Computed values

the gas-phase ion-pair formation e⁻ + ZnH(OH) → Zn(OH)⁺ + H⁻ + e⁻; CCSD(T)//ωB97X-D3(BJ) (remark: not checked against measurements); 0 K thermochemical threshold energy 11.37 eV
gas-phase dissociative ionization e⁻ + MoCp2Br → MoCpBr⁺ + Cp + 2 e⁻; r²SCAN-D4//ωB97X-D3(BJ) (remark: not checked against measurements); 0 K thermochemical threshold energy 9.91 eV
gas-phase ion-pair formation e⁻ + iPr-amd → (CH3)2CHNC(CH3)NC(CH3)2⁺ + H⁻ + e⁻, parent molecule: the neutral radical of the N,N'-diisopropylacetamidinato ligand; B2GP-PLYP-D3(BJ)//ωB97X-D3(BJ) (remark: not checked against measurements); 0 K thermochemical threshold energy 8.49 eV
gas-phase dissociative ionization e⁻ + Ir(allyl)(CO) → Ir(allyl) + CO⁺ + 2 e⁻; ωB97M-V//ωB97X-D3(BJ) (remark: not checked against measurements); 0 K thermochemical threshold energy 16.66 eV
gas-phase DI channel e⁻ + GeF4 → 2e⁻ + GeF3⁺ + F; PBE0-D3(BJ)//ωB97X-D3(BJ) (remark: not checked against measurements); 0 K thermochemical threshold energy 15.23 eV
reaction PbOF2(g) + e⁻ → PbF2⁺(g) + O⁻(g) + e⁻; CCSD(T)//ωB97X-D3(BJ) (remark: not checked against measurements); 0 K thermochemical threshold energy 10.78 eV
dissociative (e,2e) reaction of gas-phase VI yielding V⁺ and atomic I; CCSD(T)//ωB97X-D3(BJ) (remark: not checked against measurements; includes a large, rough spin-orbit shift); 0 K thermochemical threshold energy 9.65 eV
gas-phase dissociative ionization e⁻ + TeH(SMe) → Te(SMe)⁺ + H + 2 e⁻; PBE0-D3(BJ)//ωB97X-D3(BJ) (remark: not checked against measurements; a ground state's spin is unsure); 0 K thermochemical threshold energy 10.60 eV
GeFBr + F⁻ channel of DEA to gaseous GeF2Br; ωB97M-V//ωB97X-D3(BJ) (remark: not checked against measurements); 0 K thermochemical threshold energy -0.28 eV
IrO2 + H⁻ channel of DEA to gaseous IrO2H; ωB97M-V//ωB97X-D3(BJ) (remark: not checked against measurements); 0 K thermochemical threshold energy 2.64 eV
gas-phase dissociative electron attachment e⁻ + BCl2(OMe) → BCl2⁻ + OCH3; CCSD(T)//ωB97X-D3(BJ) (remark: not checked against measurements); 0 K thermochemical threshold energy 4.43 eV
gas-phase dissociative electron attachment e⁻ + CrO2HEt → CrO2Et + H⁻; CCSD(T)//ωB97X-D3(BJ) (remark: not checked against measurements; some of this molecule's thresholds have a large triples correction); 0 K thermochemical threshold energy 1.71 eV
NNN + H⁻ channel of DEA to gaseous HN3, parent molecule: hydrazoic acid; r²SCAN-D4//ωB97X-D3(BJ) (remark: not checked against measurements); 0 K thermochemical threshold energy 2.95 eV
gas-phase dipolar dissociation e⁻ + TeS → Te⁺ + S⁻ + e⁻; CCSD(T)//ωB97X-D3(BJ) (remark: not checked against measurements); 0 K thermochemical threshold energy 9.96 eV
the gas-phase dissociative electron attachment e⁻ + MoO2ClI → MoO2I + Cl⁻; PBE0-D3(BJ)//ωB97X-D3(BJ) (remark: not checked against measurements); 0 K thermochemical threshold energy 0.70 eV
the gas-phase dissociative electron attachment e⁻ + SiMe2(NEt2) → SiMe(NEt2) + CH3⁻; B2GP-PLYP-D3(BJ)//ωB97X-D3(BJ) (remark: not checked against measurements); 0 K thermochemical threshold energy 2.06 eV